Calculated properties

Compound	Symmetry	Theory	Incompressibility [GPa]
Sc₂Mg₂Ag	I4/mmm	r²SCAN	57